crystal & space group & system & method & electron effective mass [m_e] \\
\hline
CdSiAsP & I212121 & 1 + 1 superlattice & HSE & 0.29 \\